## γ-FeO(OH) (Cmc2₁, orthorhombic)
r2SCAN+U+rVV10 and HSE06 results
elastic constant (C11): 245 GPa
elastic constant (C12): 38.3 GPa
elastic constant (C13): 81.9 GPa
elastic constant (C22): 108 GPa
elastic constant (C23): 76.2 GPa
elastic constant (C33): 261 GPa

## AgFeOSe (P4/nmm, tetragonal)
r2SCAN results
remark: has imaginary modes
most imaginary phonon frequency: -9 cm-1

## ordered GeTe₀.₂₅Se₀.₇₅ (Pmn2₁, orthorhombic)
r2SCAN+rVV10 results
remark: has imaginary modes; without LO-TO splitting
highest zone-center phonon: 170 cm-1

## TeO₂ (C2, monoclinic)
r2SCAN results
mean phonon frequency (Te): 170 cm-1
mean phonon frequency (O): 416 cm-1

## Li2CeP2 (P-3m1), at 300 K
r2SCAN results
cubic forces at classical thermal displacements percent of harmonic: 19
four phonon percent of heat carrying phonons scattering: 5
tunnelling percent of conductivity: 1

## C2H6BaN8O4 (C2/c), holes
r2SCAN+SOC results
remark: The holes are so heavy that they may hop rather than move in bands, which the calculation assumes
Seebeck coefficient at 300 K (doping 1e+18 per cm³): 712 μV/K
Seebeck coefficient at 300 K (doping 1e+19 per cm³): 513 μV/K
Seebeck coefficient at 300 K (doping 1e+20 per cm³): 316 μV/K
Seebeck coefficient at 300 K (doping 1e+21 per cm³): 130 μV/K

## Na₂PtC₂ (P3̄m1, trigonal)
r2SCAN results
volume: 18.1 Å³/atom

## luzonite-type In₀.₇₅Ga₀.₂₅As (P4̄3m, cubic), at 300 K
r2SCAN+rVV10 results
lattice thermal conductivity: 18 W/(m K)
isotopically pure lattice thermal conductivity: 18 W/(m K)
lattice thermal conductivity in 100 nm grains: 6.4 W/(m K)
lattice thermal diffusivity: 12 mm²/s
isochoric heat capacity: 1.47 MJ/(m³ K)
heat capacity weighted anharmonic linewidth percent of frequency: 1.0
experimental value: In0.75Ga0.25As (alloy, F-43m): thermal conductivity 0.08 W/(cm K) (polycrystal, 300 K)